Calculated properties

Within HSE, Hf on Si's site next to Zr on Si's site in α-quartz SiO2 in P3221 (in its lowest form at each charge) (remark: the supercell may bias an open shell's anisotropy; depends on the cell's size; not checked against measurements) is found to have a formation energy relative to the unstrained crystal at -1.5% hydrostatic volume strain, charge +1, Fermi energy at the valence band edge of 62 meV, a formation energy relative to the unstrained crystal at +1.5% hydrostatic volume strain, charge +1, Fermi energy at the valence band edge of -50 meV, a change in defect formation energy at -2% biaxial strain in the (001) plane for charge state +1, with the Fermi level at the VBM of 177 meV, a change in defect formation energy at +2% biaxial strain in the (001) plane for charge state +1, with the Fermi level at the VBM of -124 meV, a change in defect formation energy at -1% strain under uniaxial stress along [100] for charge state +1, most favorable orientation, Fermi level at the VBM of 3 meV and a change in defect formation energy at +1% strain under uniaxial stress along [100] for charge state +1, most favorable orientation, Fermi level at the VBM of -54 meV.